Q: What does PET-OMat-S (machine-learned potential) give for hexagonal ordered Ta$_{0.5}$Nb$_{0.5}$C (P$\bar{6}$m2) ((11$\bar{2}$0) in-plane biaxial strain of +1.2%)?
A: The energy relative to the unstrained structure is 5.618 meV atom⁻¹ and the mean in-plane normal stress in the tension-positive convention is 6.432 GPa.

Task: estimate the GGA-PBE result for monoclinic YSc$_{2}$AlN$_{4}$ (P2/m).
Answer: elastic-constant Debye temperature T$_{D}$ 755.9 K

Task: estimate the GGA-PBEsol result for In3Ga2AsSb4 (R3m) (-1.6% biaxial strain in the (0001) plane).
Answer: ε$_{⊥}$ (normal to the (0001) plane) 0.964 %

Task: estimate the GGA-PBE result for Nb$_{2}$AlC MAX phase (P6$_{3}$/mmc) ((11$\bar{2}$0) in-plane biaxial strain of -1%).
Answer: N(E) within ~0.2 eV of E$_{F}$ 0.388 states/eV per atom

Task: estimate the LAK result for tetragonal Li$_{2}$BaI$_{4}$ (P$\bar{4}$2m).
Answer: calculated lowest direct bandgap 4.071 eV

Task: estimate the PBEsol+D3 result for hexagonal Si$_{3}$Sb$_{4}$ (P6$_{3}$/m).
Answer: N(E) within ~0.4 eV of E$_{F}$ 0.334 states/eV per atom

Q: What does GGA-PBEsol give for Cu2O (Pn-3m) (+1.5% uniaxial strain along [110])?
A: The crystal density is 6.197 g/cm³, the mean nearest-neighbour (NN) spacing is 1.840 Å, the minimum first-shell coordination distance d$_{min}$ of Cu is 1.839 Å, the largest Cu–ligand distance in the first coordination shell is 1.841 Å and the mean lateral strain ε$_{lat}$ is -0.743 %.
In experiments on unstrained Cu2O (cuprite, Pn-3m), the density is 6.1 g/cm³ (specific gravity).

Task: estimate the GGA-PBEsol result for alpha-Zn$_{3}$P$_{2}$ ((100)-plane biaxial strain: +3%, cell clamped out of plane).
Answer: mean nearest-neighbour (NN) spacing 2.369 Å, minimum first-shell coordination distance d$_{min}$ of P 2.324 Å and largest P–ligand distance in the first coordination shell 2.648 Å

Q: What does GGA-PBEsol give for tetragonal ordered Mg$_{0.625}$Cd$_{0.375}$S (P$\bar{4}$) (+0.5% axial strain in the [100] direction)?
A: The length of lattice vector c is 11.42 Å, the crystal density is 3.180 g/cm³, the mean nearest-neighbour (NN) spacing is 2.459 Å, the minimum first-shell coordination distance d$_{min}$ of S is 2.441 Å, the largest S–ligand distance in the first coordination shell is 2.528 Å and the mean lateral strain ε$_{lat}$ is -0.210 %.

Q: What does GFN1-xTB (tight binding) give for zinc-blende AlP?
A: The K$_{0}$ is 70 GPa.
When it is measured, the bulk modulus is 95 GPa.

Q: What does GGA-PBEsol give for ZnCdS2O8 (Amm2) (remark: doubtful)?
A: The hole conductivity effective mass (directional harmonic mean) is 3.402 mₑ.

Q: What does GGA-PBE give for rhombohedral ordered GaAs$_{0.4}$Sb$_{0.6}$ (R3m)?
A: The lattice constant a is 4.272 Å, the length of lattice vector c is 52.19 Å, the crystal density is 5.216 g/cm³, the mean nearest-neighbour (NN) spacing is 2.578 Å, the minimum first-shell coordination distance d$_{min}$ of As is 2.484 Å and the largest As–ligand distance in the first coordination shell is 2.577 Å.

Task: estimate the GGA-PBEsol result for Li3NbS4 (P-43m) (+1.5% biaxial strain in the (001) plane) (remark: without LO-TO splitting).
Answer: highest Γ-point phonon frequency 481 1/cm

Q: What does GGA-PBEsol give for ScGaIn2O6 (R3) (+3.6% shear strain between [11-20] and [0001]) (remark: doubtful)?
A: The hole conductivity effective mass (directional harmonic mean) is 1.957 mₑ.

Q: What does r²SCAN give for monoclinic MoCrSi$_{2}$ (P2$_{1}$) ((100) in-plane biaxial strain of +1.6%)?
A: The atomic volume is 13 Å³/atom.

Q: What does PET-MAD-S 1.6 (machine-learned potential) give for wurtzite ZnO?
A: The minimum optical phonon frequency ω$_{min}$ at the Γ point (imaginary modes negative) is 92.97 1/cm.